Simulation summary

1. Hf5C4N (R-3m): DFT (PBEsol) density of states within about 0.2 eV of the Fermi level 0.156 states/eV per atom
2. quaternary Heusler MnRhCoSn: r2SCAN meta-GGA density of states within about 0.2 eV of the Fermi level 0.316 states/eV per atom, mean Fermi velocity 6.462 10⁵ m/s, spin polarisation near the Fermi level 40.47 %, shear modulus (Hill average) 74.75 GPa, Young's modulus (Hill average) 194.8 GPa, elastic constant C11 224.1 GPa
3. Ir2AgCu4 (R3m, rhombohedral): BEEF-vdW density of states within about 0.2 eV of the Fermi level 0.638 states/eV per atom
4. LaRhPtSi2 (P4/nmm, tetragonal): HSE03 density of states within about 0.2 eV of the Fermi level 0.304 states/eV per atom